{"compound": "BAsH5Br", "space_group": "Cmc2_1", "method": "MS0", "strong-absorption onset (α = 10 μm⁻¹) [eV]": 5.625, "R(589 nm) [%]": 7.268, "index of refraction n for 589 nm light": 1.738, "extinction coefficient at 589 nm": 0.000, "index of refraction n for 193 nm light": 2.194, "extinction coefficient at 193 nm": 0.470}
{"compound": "Ga2Te2ClBr", "space_group": "Cm", "method": "revM06", "theoretical bandgap [eV]": 3.49}